[r²SCAN] C_O accompanied by added F near the interface of an a-SiO2 layer on a-InGaZnO4 (model #2), 2.0 Å into the amorphous InGaZnO4 from interface 1 (remark: one site in one model; includes a wider rearrangement of the stack; an unsure charge correction; not checked against measurements): defect passivation energy, F2 molecule reference, mid-gap Fermi level of amorphous InGaZnO4 (negative = energy released) = -2.20 eV, ΔE_pass for HF → passivated defect + 1/2 H2, EF at midgap of a-InGaZnO4 (negative = exothermic) = 0.61 eV
[HSE] oxygen-vacancy–fluorine complex near the interface of an amorphous HfO2 film on amorphous InGaZn4O7, 1.0 Å into the amorphous HfO2 from interface 1 (remark: one site in one model; the defect moves or rebonds away from this site; a lower structure may be missing; not checked against measurements): defect passivation energy, F2 molecule reference, mid-gap Fermi level of amorphous InGaZn4O7 (negative = energy released) = -2.17 eV, ΔE_pass for HF → passivated defect + 1/2 H2, EF at midgap of a-InGaZn4O7 (negative = exothermic) = 0.73 eV
[HSE] a C dangling bond (backed by three Si) with added F near the interface of SiO2 on the polar faces of 4H-SiC (model 3), 0.9 Å into the 4H-SiC from interface 2, the C face, (000-1), of 4H-SiC against SiO2 (remark: one site in one model; the site was built around H, so may be tight; a lower structure may be missing; not checked against measurements): ΔE_pass (molecular F2 reference, EF at 4H-SiC midgap, negative if exothermic) = -3.25 eV, passivation reaction energy (negative if exothermic) from HF, releasing 1/2 H2 (Fermi level at mid-gap of 4H-SiC) = -0.35 eV
[r²SCAN] oxygen-vacancy–fluorine complex near the interface of an amorphous Al2O3 film on amorphous InGaZnO4, 1.2 Å into the amorphous Al2O3 from interface 1 (remark: one site in one model; includes a wider rearrangement of the stack; a lower structure may be missing; not checked against measurements): defect passivation energy, F2 molecule reference, mid-gap Fermi level of amorphous InGaZnO4 (negative = energy released) = -2.94 eV, ΔE_pass for HF → passivated defect + 1/2 H2, EF at midgap of a-InGaZnO4 (negative = exothermic) = -0.12 eV
[HSE] an O vacancy with added F near the interface of amorphous Al2O3 on amorphous InGaZn4O7, 0.7 Å into the amorphous Al2O3 from interface 1 (remark: one site in one model; includes a wider rearrangement of the stack; a lower structure may be missing; not checked against measurements): defect passivation energy, F2 molecule reference, mid-gap Fermi level of amorphous InGaZn4O7 (negative = energy released) = -3.26 eV, ΔE_pass for HF → passivated defect + 1/2 H2, EF at midgap of a-InGaZn4O7 (negative = exothermic) = -0.35 eV
[r²SCAN] near-interfacial (V_O + 2 F) defect in the a-Al2O3/bixbyite In2O3(001) heterostructure, 4.7 Å into the bixbyite In2O3 from interface 1 (remark: one site in one model; not checked against measurements): reaction energy of defect passivation against F2 molecules, with EF half the band gap below the conduction band edge of bixbyite-structured In2O3 (negative for an exothermic reaction) = -6.09 eV, passivation reaction energy (negative if exothermic) from 2 HF, releasing H2 (Fermi level at mid-gap of bixbyite In2O3) = -0.46 eV
[HISS] complex of one oxygen vacancy and 2 fluorine atoms near the a-HfO2/a-InGa3Zn2O8 interface, 6.3 Å into the amorphous InGa3Zn2O8 from interface 1 (remark: one site in one model; a nearby site is lower; a lower state of another sort isn't counted; a lower structure may be missing; not checked against measurements): defect passivation energy, F2 molecule reference, mid-gap Fermi level of amorphous InGa3Zn2O8 (negative = energy released) = -6.41 eV, passivation reaction energy (negative if exothermic) from 2 HF, releasing H2, Fermi level at mid-gap of amorphous InGa3Zn2O8 = -0.33 eV